DFT results

According to r2SCAN+SOC, intermetallic WRh<sub>2</sub> (Immm) has a ΔH<sub>f</sub> of -0.17 eV per atom.